Calculated properties

Cu2ScN2Cl(11-20) slab [P-6m2], thickness t = 6.3 Å
functional: DFT-PBEsol
work function: 4.67 eV